{"formula": "Ca₂CuLiO₄", "sg": "P4/mmm", "xc": "RPA@r²SCAN", "formation energy [eV per atom]": -2.2}
{"formula": "Fe₃Ge", "sg": "Pm3̄n", "xc": "PET-OMat-S (machine-learned potential)", "formation energy [eV per atom]": -0.1}